First-principles data

When a substitutional Zn impurity at the Si site (Zn_{Si}) in Co₃Si (No. 140) (substituted fraction x = 1/8) is calculated with PET-OMat-S (machine-learned potential), the substitution energy is 2.01 eV. When a substitutional Sb impurity at the Ta site (Sb_{Ta}) in A15 Ta₃Sn (substituted fraction x = 1/24) is calculated with GGA-PBEsol, the substitution energy is 0.84 eV. We ran HSE on Pb substituting for Fe in KFeO2 (I-42d) (1 in 8) (remark: doubtful) and found that its substitution energy is 3.49 eV. When a substitutional Br impurity at the Te site (Br_{Te}) (site 3 of 3) in Au₂GaTe₃ (No. 9) (substituted fraction x = 1/18) is calculated with r²SCAN, the substitution energy is -0.53 eV. We ran HSE on a substitutional Cl impurity at the O site (Cl_{O}) (site 2 of 2) in NaFeO₂ (No. 7) (substituted fraction x = 1/16) and found that its substitution energy is 1.74 eV. We ran r²SCAN on a substitutional Zn impurity at the Si site (Zn_{Si}) (site 3 of 3) in Ca₂RhPt₃Si₄ (No. 21) (substituted fraction x = 1/12) and found that its substitution energy is 0.92 eV. We ran HSE on a Zr substitutional (Zr_{Rh}) in Rh (substituted fraction x = 1/27) (remark: doubtful: it includes the strain energy of another functional's geometry) and found that its substitution energy is -3.01 eV. When a substitutional Hf impurity at the Sc site (Hf_{Sc}) in Li₂YScSe₄ (No. 10) (substituted fraction x = 1/4) is calculated with HSE (remark: doubtful: it includes the strain energy of another functional's geometry), the substitution energy is 1.79 eV. When a substitutional Au impurity at the Cd site (Au_{Cd}) in CdAs₂ (No. 98) (substituted fraction x = 1/8) is calculated with HSE (remark: doubtful: it includes the strain energy of another functional's geometry), the substitution energy is 1.21 eV. We ran r²SCAN on Zr substituting for Ti (site 1 of 2) in Ti4BiN2S (P-6m2) (1 in 16) and found that its substitution energy is 0.04 eV. When a substitutional W impurity at the Sc site (W_{Sc}) in YSc₂Pt₉ (No. 123) (substituted fraction x = 1/4) is calculated with GGA-PBEsol, the substitution energy is 2.72 eV. We ran rVV10 on a substitutional Te impurity at the Br site (Te_{Br}) in BaH₅O₃Br (No. 129) (substituted fraction x = 1/4) and found that its substitution energy is 3.45 eV. We ran PET-OMat-S+D3(BJ) (machine-learned potential) on a substitutional Si impurity at the Ga site (Si_{Ga}) (site 1 of 2) in InGa₂AlAs₄ (No. 25) (substituted fraction x = 1/8) and found that its substitution energy is 0.88 eV. When a substitutional Pd impurity at the Pt site (Pd_{Pt}) in PtNi₃CuAl₃ (No. 99) (substituted fraction x = 1/4) is calculated with OFR2 (remark: doubtful: it includes the strain energy of another functional's geometry), the substitution energy is 0.12 eV. When a substitutional Ga impurity at the Hg site (Ga_{Hg}) in Cd₂HgS₂Se (No. 36) (substituted fraction x = 1/6) is calculated with GGA-PBEsol, the substitution energy is -0.26 eV. When a substitutional O impurity at the C site (O_{C}) (4-fold site) in Zr₂Al₂Si₂C₅ (No. 166) (substituted fraction x = 1/15) is calculated with r²SCAN, the substitution energy is -2.59 eV. We ran SG4 on a substitutional In impurity at the Hg site (In_{Hg}) in HgZn₃S₄ (No. 215) (substituted fraction x = 1/4) and found that its substitution energy is 0.34 eV. We ran rVV10 on a substitutional As impurity at the Se site (As_{Se}) (site 3 of 6) in NbWMoSe₆ (No. 8) (substituted fraction x = 1/18) and found that its substitution energy is 1.38 eV. When a substitutional Ge impurity at the Ga site (Ge_{Ga}) (site 2 of 2) in Ga₃Al₂As₅ (No. 119) (substituted fraction x = 1/9) is calculated with HSE (remark: doubtful: it includes the strain energy of another functional's geometry), the substitution energy is 1.95 eV. We ran r²SCAN on a substitutional Ge impurity at the C site (Ge_{C}) in Si₅C (No. 115) (substituted fraction x = 1/8) and found that its substitution energy is -0.46 eV. When a substitutional Nb impurity at the Ta site (Nb_{Ta}) in Ta₄AlGe (No. 124) (substituted fraction x = 1/16) is calculated with optPBE-vdW (remark: doubtful: it includes the strain energy of another functional's geometry), the substitution energy is -0.11 eV. We ran MACE-MPA-0 (machine-learned potential) on a substitutional Al impurity at the In site (Al_{In}) in AgCd₂InS₄ (No. 121) (substituted fraction x = 1/5) and found that its substitution energy is -1.28 eV. When a substitutional S impurity at the P site (S_{P}) (site 2 of 3) in In₅GaP₆ (No. 1) (substituted fraction x = 1/18) is calculated with MACE-MPA-0 (machine-learned potential), the substitution energy is -0.32 eV. When a substitutional Ti impurity at the Nb site (Ti_{Nb}) in Nb₂PdSi₂ (No. 127) (substituted fraction x = 1/12) is calculated with MACE-MPA-0 (machine-learned potential), the substitution energy is -0.38 eV.